| Formula | Symmetry | Method | Remark | Energy of mixing from Os4Ga and Co4Ga in the I4/m structure [meV/atom] |
|---|---|---|---|---|
| Co₃OsGa | Cm, No. 8 | DFT (PBEsol) | doubtful | 7.954 |